When V2KBr6 [R3, rhombohedral] is calculated with r2SCAN+U, the volume is 29.3 Å³/atom.
When Ta2CuO6 [Immm, orthorhombic] is calculated with DFT-PBE, the volume is 12.1 Å³/atom.
When Li7Si2O10As [C2, monoclinic] is calculated with DFT-r2SCAN, the volume is 9.9 Å³/atom.
We ran r2SCAN+rVV10 on Re2MoRbAs3 [Immm, orthorhombic] and found that its volume is 23.6 Å³/atom.
When ZrSc2As2Se2 [C2/m, monoclinic] is calculated with r2SCAN+rVV10, the volume is 22.7 Å³/atom.
When TaHg3F6 [P-31m, trigonal] is calculated with r2SCAN+rVV10, the volume is 16.4 Å³/atom.
We ran DFT-r2SCAN on HfAu2Cl4F2 [Fmmm, orthorhombic] and found that its volume is 25.6 Å³/atom.
When CuCd2InSe4 [Cm] is calculated with r2SCAN+rVV10, the volume is 26.2 Å³/atom.